Task: estimate the PBEsol result for ordered AlP0.4As0.4Sb0.2 [R3m, rhombohedral].
Answer: lowest optical phonon at the zone centre (negative if imaginary) 44.06 cm⁻¹